Simulation summary

| Compound | Symmetry | System | Theory | Remark | Result |
|---|---|---|---|---|---|
| ScSbO4 | No. 14 | - | PET-MAD-S 1.6+D3(BJ) (machine-learned potential) | - | bulk modulus B0 191 GPa |
| TaCuGa2 | No. 123 | - | DFT-HSE06 | - | lowest Γ-point phonon frequency excluding acoustic modes (imaginary reported as negative) 120.3 cm⁻¹ |
| YScIn2N4 | P4mm | +1% biaxial strain in the (001) plane | DFT-r2SCAN | without LO-TO splitting | maximum zone-center phonon frequency (no LO-TO splitting) 634 cm⁻¹ |
| Cs6OPo2 | P-3m1 | - | rev-vdW-DF2 | doubtful: it includes the strain energy of another functional's geometry | formation enthalpy -1.07 eV atom⁻¹ |